Calculated properties

crystal, space group, theory, result
Ag1 K1 Na2 O2, "Pnnm, orthorhombic", r²SCAN shifted to the HSE06 gap, refractive index at long wavelengths 1.84; electronic permittivity 3.38; refractive index at 589 nm 1.91; birefringence at long wavelengths 0.082; birefringence at 589 nm 0.090; Abbe number 15
Li1 Mo3 O10 Rb1, "Pnma, orthorhombic", r2SCAN, nearest neighbours (Mo–O) 1.70 Å; nearest neighbours (Li–O) 1.90 Å; nearest neighbours (Rb–O) 2.95 Å
Au7 Ge4 Sr3, "Imm2, orthorhombic", r2SCAN, theoretical band gap 0.00 eV
La1 Se6 Y5, "C2/m, monoclinic", r2SCAN, wavelength (dip in reflectance) 390 nm; reflectance (dip in reflectance) 6 %